First-principles data

According to r²SCAN, AuSc3N2 (space group P63/mmc) has a states at the Fermi level of 0.42 per eV per atom.
At the r²SCAN level, Pd5AuIn3 (space group P63/mcm) shows an electrons per atom (filled shells, Pd 4d) of 9.4, a band centre from the Fermi level (filled shells, Pd 4d) of -2.91 eV, an electrons per atom (filled shells, Au 5d) of 9.7, a band centre from the Fermi level (filled shells, Au 5d) of -4.51 eV, an electrons per atom (filled shells, In 5s) of 1.1 and a band centre from the Fermi level (filled shells, In 5s) of -6.18 eV.